Simulation summary

crystal  symmetry  system  functional  remark  result
Cs2PbF2Cl2  I4/mmm  (100) surface, 12.2 Å film  DFT (LDA)  -  ionisation energy 5.27 eV
CuMgP  P63/mmc, hexagonal  Ga(Mg), 25% Ga  DFT-HSE06  -  near-Fermi-level density of states (DOS, window half-width ≈ 0.4 eV) 0.133 states/eV per atom
Hf3ZrSe6Te2  P2/m  neutral Se interstitial, 24-atom cell, from the pure elements  HSE06+D3(BJ)  doubtful: it includes the strain energy of another functional's geometry  defect formation energy 1.23 eV
SrCa5O6  C2/m  (010) surface, 10.3 Å film  r²SCAN+D3(BJ)-ATM  -  E_vac − E_CBM 1.15 eV
Cl6Cu2Sn  R3, rhombohedral  2D form, 4 layers  DFT (LDA)  -  hole eff. mass (directional harmonic avg.) 1.851 mₑ
CoFe10Pd  C2/m, monoclinic  -  EAM (force field)  -  G_H 76.05 GPa; VRH-averaged elastic modulus E 199.6 GPa; frequency of the highest optical mode at Γ in the computed cell 317.4 1/cm; enthalpy of mixing ΔH_mix from the Cmmm end members Fe5Co and Fe5Pd 2.425 meV atom⁻¹; ν (Hill average) 0.312; speed of sound (longitudinal, polycrystalline) 5.746 km/s
N5TiVZr3  Imm2, orthorhombic  (010) surface plane, 8.9 Å film  DFT (LDA)  not the ground state; doubtful  spin polarization near the Fermi level 22.27 %
LaPdGaAl2  -  (100) film, about 9 Å thick ({100} on the underlying tetragonal axes), with In for the outermost Al  BEEF-vdW  -  vacuum work function 4.20 eV
Co7Ge6Ti4  Im-3m, cubic  Ir(Ge), 1 in 12  r²SCAN+rVV10  -  near-Fermi-level density of states (DOS, window half-width ≈ 0.4 eV) 0.576 states/eV per atom
MnPdTe4  C2/m, monoclinic  (010) surface plane, 8.0 Å film  DFT-HSE06  -  vacuum work function 4.84 eV
Al7Ga2W2  C2/m, monoclinic  -  DFT-PBEsol  -  near-Fermi-level density of states (DOS, window half-width ≈ 0.4 eV) 0.382 states/eV per atom; G_H 48.12 GPa; VRH-averaged elastic modulus E 127.4 GPa; ν (Hill average) 0.324; speed of sound (longitudinal, polycrystalline) 5.288 km/s; S-wave velocity of the polycrystalline material 2.701 km/s
AsCd2P3Sn2  Fmm2, orthorhombic  -  DFT-PBEsol  -  formation enthalpy -0.07 eV/atom
O6Ta3W  R3, rhombohedral  -  DFT (LDA)  -  near-Fermi-level density of states (DOS, window half-width ≈ 0.4 eV) 0.529 states/eV per atom
Hf10PtSb5  C2, monoclinic  Vac(Hf)^0 (6-fold site), 32-atom cell  TM  -  near-Fermi-level density of states (DOS, window half-width ≈ 0.4 eV) 0.727 states/eV per atom
B4Nb3  C2/m, monoclinic  -  BEEF-vdW  -  near-Fermi-level density of states (DOS, window half-width ≈ 0.4 eV) 0.306 states/eV per atom
Cr5V3  P4/mmm, tetragonal  O(i)^0, 32-atom cell  DFT (LDA)  -  near-Fermi-level density of states (DOS, window half-width ≈ 0.4 eV) 0.673 states/eV per atom